Simulation summary

Q: What does LAK on r²SCAN geometries give for an O atom (bonded to 3 In and 1 Zn at 2.04 to 2.23 Å) in melt-quenched amorphous InGaZnO₄ (quench rate 270 K/ps) (defect-free, melt-quenched sample 6) (remark: such values missed their lab check; a learned potential made the glass)?
A: The ¹⁷O quadrupole coupling C_Q (eQV_zz/h) is -3.38 MHz.